Calculated properties

## elemental cadmium (#194), cleavage along the (0001) plane, cleaved between atomic layers spaced 2.90 Å apart
r2SCAN results
rigid decohesion energy at an opening of 1.05 Å: 0.267 J m-2
rigid decohesion energy at an opening of 1.4 Å: 0.356 J m-2
rigid decohesion energy at an opening of 1.9 Å: 0.446 J m-2
rigid decohesion energy at an opening of 2.6 Å: 0.516 J m-2
rigid decohesion energy at an opening of 3.6 Å: 0.553 J m-2
unrelaxed cleavage energy at full separation: 0.566 J m-2

## indium gallium zinc oxide (#160), cleavage along the (0001) plane, cation-ordered R3m, cut at an interlayer spacing of 1.96 Å, O termination opposite Ga plus O termination
r2SCAN results
rigid decohesion energy at an opening of 1.05 Å: 2.433 J m-2
rigid decohesion energy at an opening of 1.4 Å: 3.014 J m-2
rigid decohesion energy at an opening of 1.9 Å: 3.468 J m-2
rigid decohesion energy at an opening of 2.6 Å: 3.774 J m-2
rigid decohesion energy at an opening of 3.6 Å: 3.987 J m-2